Task: estimate the TASK result for LiAgIn2S4 [I-4].
Answer: conduction-band effective mass 0.31 m0

Q: What does vdW-DF give for ZrSn2S2Se4 [P3m1]?
A: The conduction-band effective mass is 0.51 m0.

Task: estimate the TASK result for RuTlLiH6 [P312].
Answer: conduction-band effective mass 0.75 m0

Q: What does mBJ give for ZnCs2O2 [I4/mmm]?
A: The conduction-band effective mass is 0.62 m0.

Task: estimate the DFT-PBEsol result for Na2KCsSe2 [P4mm].
Answer: conduction-band effective mass 0.24 m0

Task: estimate the r2SCAN+D3(BJ)-ATM result for Lu2BaSe4 [Fd-3m].
Answer: conduction-band effective mass 0.50 m0

Q: What does DFT (LDA) give for HgPtNbLi [F-43m]?
A: The conduction-band effective mass is 2.94 m0.

Q: What does DFT-PBEsol give for Cd2MgBeSe4 [P-42m]?
A: The conduction-band effective mass is 0.14 m0.